Calculated properties

fluorinated (1̄11) face of monoclinic-phase HfO₂ carrying 18.3 fluorine atoms per square nanometer, O atom (bonded to H and C; donating an H bond to F) of intact adsorbed CF3COOH, at a coverage of 0.76/nm² | HSE06 ΔSCF on r²SCAN+rVV10 geometries (remark: not checked against measurements; the surface is metastable, as it has a lower form; a bond of the surface opens) | O 1s binding energy shift relative to O bonded to H and C in gas-phase CF₃COOH: -0.28 eV
non-crystalline In-Ga oxide of metal composition In:Ga = 1:2, O atom (neighbours Ga at 1.83 Å (which has 4 O), In at 2.10 Å (5 O), In at 2.26 Å (5 O)), quenched sample no. 4, free of defects | LAK ΔSCF on r²SCAN geometries (remark: not checked against measurements; a learned potential made the glass) | ΔBE(O 1s) relative to the O mean in the defect-free film: 0.17 eV
MgO, lithium–vacancy defect pair (Li_Mg–V_O), charge -1, atom: O with 5 Mg at 2.04 to 2.08 Å and 1 Li at 2.17 Å, 2.2 Å from the defect | r²SCAN ΔSCF (remark: such values missed their lab check) | O 1s core-level shift relative to the perfect crystal: -0.84 eV | O 1s initial-state CLS vs. defect-free bulk: -0.74 eV | ΔEB(O 1s) due to final-state effects (vs. the pristine host): -0.10 eV
non-crystalline In-Zn oxide of metal composition In:Zn = 1:1, O atom (neighbours Zn at 2.04 Å (which has 3 O), In at 2.10 Å (6 O), In at 2.15 Å (5 O); 2.36 Å from the defect) at an O vacancy with one H 2.2 Å away (charge -1; as H on metal; the missing O was bonded to 2 In and 1 Zn; the metals nearest to the vacant site are Zn at 1.7 Å, In at 1.7 Å, In at 1.9 Å, Zn at 3.1 Å and Zn at 3.5 Å) | r²SCAN ΔSCF (remark: not checked against measurements; a learned potential made the glass; it may ionize in a larger cell; metals trap two of the electrons, and in HSE06 such forms are almost never as stable as charge +1; without the cell's charged background, about 0.2 eV higher per unit of positive charge) | ΔBE(O 1s) relative to the O mean in the defect-free film: -0.57 eV
amorphous Al2O3 on amorphous SiO2, O atom (bonded to 3 Al at 1.81 to 1.88 Å; 1.8 Å from the defect's centre; 3.6 Å into the amorphous Al2O3 from the interface) at an O vacancy (charge +2; 5.2 Å into the amorphous Al2O3 from the interface) in a stack | r²SCAN ΔSCF on HSE06 geometries (remark: atoms' shifts narrowly missed their lab check; one small model of the interface; includes a wider rearrangement of the stack) | ΔBE(O 1s) vs. the interior mean of defect-free amorphous Al₂O₃: 1.52 eV
amorphous Ga2O3, O atom (neighbours Ga at 1.84 Å (which has 4 O), Ga at 1.96 Å (4 O), Ga at 2.08 Å (6 O); 2.44 Å from the defect) at interstitial H (charge -1; as H on metal; nearest metals Ga at 1.6 Å, Ga at 1.9 Å, Ga at 2.9 Å, Ga at 3.0 Å and Ga at 3.4 Å) | r²SCAN ΔSCF (remark: not checked against measurements; a learned potential made the glass; usually not the lowest form at this charge; includes a lasting rearrangement of the glass; without the cell's charged background, about 0.2 eV higher per unit of positive charge) | ΔBE(O 1s) relative to the O mean in the defect-free film: -0.88 eV
SiO2 on Si(001) under 1.5% biaxial tension, O atom (bonded to 2 Si at 1.63 Å with an angle of 151°; 6.0 Å from the defect's centre; 5.0 Å into the amorphous SiO2 from the other interface) at interstitial H (charge +1; 4.7 Å into the amorphous SiO2 from the interface) in a stack | HSE06 ΔSCF (remark: atoms' shifts narrowly missed their lab check; one small model of the interface) | ΔBE(O 1s) vs. the interior mean of defect-free amorphous SiO₂: 0.56 eV
pristine In₀.₅Ga₀.₅As (110) facet, O atom (bonded to H and C, and to Ga of the surface) of intact adsorbed iPrOH, at a coverage of 0.69/nm² | PBEsol ΔSCF on r²SCAN+rVV10 geometries (remark: not checked against measurements; the alloy is an ordered stand-in) | core-electron binding-energy shift of O 1s relative to O bonded to H and C in isopropanol vapour: -0.54 eV
amorphous HfO2 on amorphous InGaZn4O7, O atom (bonded to 3 Hf at 1.96 to 2.17 Å; 3.1 Å from the defect's centre; 5.8 Å into the amorphous HfO2 from the other interface) at an O vacancy (charge +2; 3.7 Å into the amorphous HfO2 from the interface) in a stack | HSE06 ΔSCF (remark: atoms' shifts narrowly missed their lab check; one small model of the interface; includes a wider rearrangement of the stack; atoms move off their sites; the defect has rebonded away from its first site) | change in the same atom's O 1s binding energy on introducing the defect: 0.58 eV
amorphous SiO₂ on an amorphous InGaZnO₄ substrate (structural model 2), O atom (bonded to 3 Si at 1.77 to 1.78 Å; 2.0 Å from the defect's centre; 5.9 Å into the amorphous SiO2 from the interface) at an O vacancy (charge +2; 5.7 Å into the amorphous SiO2 from the interface) in a stack | HSE06 ΔSCF (remark: atoms' shifts narrowly missed their lab check; one small model of the interface; atoms move off their sites) | change in the same atom's O 1s binding energy on introducing the defect: 3.64 eV
Si(100)-(2×1), with one H on each dimer atom, O atom (in C5H6F3O2; bonded to C, and to Si of the surface; accepting an H bond from O) of reacted trifluoroacetylacetone (enol) (turned into C5H6F3O2 (with H from the slab, on Si)), coverage 0.85 per nm² | r²SCAN ΔSCF on r²SCAN+rVV10 geometries (remark: not checked against measurements; other products may be lower) | core-level O 1s binding-energy shift (relative to O bonded to C in gaseous Htfac): -1.18 eV | initial-state part of the O 1s shift (relative to O bonded to C in gaseous Htfac): 0.42 eV | final-state (screening) part of the O 1s shift (relative to O bonded to C in gaseous Htfac): -1.60 eV
amorphous In-Zn oxide (In:Zn = 1:5), O atom (of a hydroxyl; neighbours Zn at 1.98 Å (which has 4 O), Zn at 2.01 Å (4 O), Zn at 2.07 Å (4 O); H at 0.982 Å; 0.98 Å from the defect) at two interstitial H from a split H2 (charge 0; as one H on metal and a hydroxyl; the metals nearest to either H are Zn at 1.7 Å, Zn at 1.7 Å, Zn at 2.3 Å, Zn at 2.4 Å and Zn at 2.6 Å) | r²SCAN ΔSCF (remark: a learned potential made the glass) | ΔBE(O 1s) relative to the O mean in the defect-free film: 1.90 eV
(101) face of alpha-cristobalite SiO₂ carrying 4.9 hydroxyls per square nanometre as single silanols, O atom (in C3H9O4Si; bonded to O and Si; accepting an H bond from O) of the adsorbed product of the step O-SiHMe(OEt)* + O3 → O-SiMe(OEt)(OOOH)* (earlier: SiHMe(OEt)2 binds at O-H and loses OEt as EtOH), at a coverage of 0.61/nm² | PBEsol ΔSCF on r²SCAN+rVV10 geometries (remark: not checked against measurements; the product may have lower forms; less sure, as electrons probably drifted into a level that the hole pulls down) | chemical shift ΔEb of the oxygen 1s binding energy relative to oxygen bonded to oxygen in O₃ vapour: -3.01 eV
hydroxylated wurtzite ZnO(0001), with 5.6 bridging OH per nm², O atom (in C2H7O3Sn; bonded to C and Sn) of the adsorbed product of the step O-Sn(OMe)3* + H2O → O-Sn(OH)(OMe)2* + MeOH (earlier: Sn(OMe)4 monomer binds at O-H and loses OMe as MeOH), coverage 0.92 per nm² | r²SCAN ΔSCF on r²SCAN+rVV10 geometries (remark: not checked against measurements; the slab has an unscreened polarization field; the product may have lower forms) | core-level O 1s binding-energy shift (relative to O bonded to C and Sn in gaseous Sn(OMe)4): -3.14 eV | initial-state part of the O 1s shift (relative to O bonded to C and Sn in gaseous Sn(OMe)4): -2.02 eV | final-state (screening) part of the O 1s shift (relative to O bonded to C and Sn in gaseous Sn(OMe)4): -1.12 eV
non-crystalline Ga-Zn oxide of metal composition Ga:Zn = 2:1, O atom (neighbours Ga at 1.80 Å (which has 4 O), Ga at 1.85 Å (3 O), Zn at 1.91 Å (4 O); 2.83 Å from the defect) at an O vacancy holding two H (charge 0; as two H on metals; the missing O was bonded to 3 Ga; nearest metals Ga at 1.8 Å, Ga at 2.1 Å, Ga at 2.2 Å, Zn at 3.4 Å and Ga at 3.5 Å) | LAK ΔSCF on r²SCAN geometries (remark: not checked against measurements; a learned potential made the glass) | ΔBE(O 1s) relative to the O mean in the defect-free film: -0.43 eV
monoclinic HfO2(001) on amorphous SiO2, O atom (bonded to 2 Si at 1.63 to 1.98 Å and 1 Hf at 2.16 Å; 2.5 Å from the defect's centre; 0.7 Å into the amorphous SiO2 from the interface) at interstitial H (charge -1; 3.1 Å into the amorphous SiO2 from the interface) in a stack | r²SCAN ΔSCF on HSE06 geometries (remark: atoms' shifts narrowly missed their lab check; one small model of the interface) | change in the same atom's O 1s binding energy on introducing the defect: 0.46 eV
AlN (0001) face with adsorbed fluorine (F/top-layer Al atomic ratio = 0.75), O atom (bonded to H and C, and to Al of the surface; donating an H bond to F) of intact adsorbed MeOH, at a coverage of 1.00/nm² | r²SCAN ΔSCF on r²SCAN+rVV10 geometries (remark: not checked against measurements; the slab has an unscreened polarization field; a bond of the surface opens) | shift in oxygen 1s binding energy from that of oxygen bonded to hydrogen and carbon in methanol vapour: 1.02 eV | initial-state part of the O 1s shift (relative to O bonded to H and C in gaseous MeOH): 2.90 eV | final-state (screening) part of the O 1s shift (relative to O bonded to H and C in gaseous MeOH): -1.88 eV
amorphous In-Ga oxide (In:Ga = 1:5), O atom (neighbours Ga at 1.82 Å (which has 4 O), Ga at 1.96 Å (5 O), In at 2.04 Å (5 O)), defect-free, quenched sample 3 | r²SCAN ΔSCF (remark: not checked against measurements; a learned potential made the glass) | ΔBE(O 1s) relative to the O mean in the defect-free film: -0.42 eV
ZrO₂ on Al₂O₃ (both amorphous), O atom (bonded to 3 Zr at 2.04 to 2.30 Å; 1.7 Å from the defect's centre; 5.6 Å into the amorphous ZrO2 from the interface) at an O vacancy (charge +2; 5.6 Å into the amorphous ZrO2 from the interface) in a stack | r²SCAN ΔSCF on HSE06 geometries (remark: atoms' shifts narrowly missed their lab check; one small model of the interface; includes a wider rearrangement of the stack) | change in the same atom's O 1s binding energy on introducing the defect: -0.17 eV
monoclinic HfO2(010) between TiN(001) electrodes with 3.7 more O per nm², O atom (bonded to 1 Si at 1.69 Å and 3 Hf at 2.22 to 2.46 Å; bonded to the added Si; 4.3 Å into the monoclinic HfO2(010) from the electrode's outer plane) at Si on Hf's site (3.6 Å into the monoclinic HfO2(010) from the electrode's outer plane) in a stack | LAK ΔSCF on r²SCAN geometries (remark: atoms' shifts narrowly missed their lab check; one small model of the interface; includes a wider rearrangement of the stack) | change in the same atom's O 1s binding energy on introducing the defect: 1.05 eV
non-crystalline In-Ga oxide of metal composition In:Ga = 3:1, O atom (neighbours In at 2.08 Å (which has 5 O), In at 2.12 Å (5 O), In at 2.12 Å (5 O); 2.68 Å from the defect) at an O vacancy (charge +2; the missing O was bonded to 3 In; nearest metals In at 2.4 Å, In at 2.6 Å, In at 2.8 Å, In at 2.8 Å and Ga at 2.9 Å) | r²SCAN ΔSCF (remark: not checked against measurements; a learned potential made the glass; without the cell's charged background, about 0.2 eV higher per unit of positive charge) | ΔBE(O 1s) relative to the O mean in the defect-free film: 0.10 eV
amorphous In-Ga oxide (In:Ga = 1:1), O atom (neighbours In at 2.02 Å (which has 5 O), In at 2.08 Å (6 O), In at 2.09 Å (5 O)), defect-free, quenched sample 6 | HSE06 ΔSCF on r²SCAN geometries (remark: not checked against measurements; a learned potential made the glass) | ΔBE(O 1s) relative to the O mean in the defect-free film: 0.05 eV
ordered Hf₀.₅Zr₀.₅O₂ (#7), lanthanum–yttrium defect pair (La_Hf–Y_Zr), polar orthorhombic phase, Hf and Zr in alternate (001) planes, charge 0, atom: O with 1 Zr at 2.07 Å, 1 Hf at 2.15 Å, 1 La at 2.27 Å and 1 Y at 2.30 Å, 2.3 Å from the defect | PBEsol ΔSCF on r²SCAN geometries (remark: such values missed their lab check) | O 1s binding energy shift with respect to the corresponding site in the pristine bulk: -0.37 eV | O 1s BE shift referenced to the mean over O sites in the pristine host: -0.14 eV
non-crystalline Ga-Zn oxide of metal composition Ga:Zn = 1:2, O atom (neighbours Ga at 1.88 Å (which has 4 O), Ga at 1.88 Å (4 O), Zn at 2.04 Å (3 O); 3.13 Å from the defect) at an O vacancy with one H 2.4 Å away (charge -1; as H on metal; the missing O was bonded to 1 Ga and 3 Zn; the metals nearest to the vacant site are Zn at 1.6 Å, Ga at 1.8 Å, Zn at 2.0 Å, Zn at 2.5 Å and Zn at 3.5 Å) | LAK ΔSCF on r²SCAN geometries (remark: not checked against measurements; a learned potential made the glass; metals trap two of the electrons, and in HSE06 such forms are almost never as stable as charge +1; without the cell's charged background, about 0.2 eV higher per unit of positive charge) | ΔBE(O 1s) relative to the O mean in the defect-free film: -0.28 eV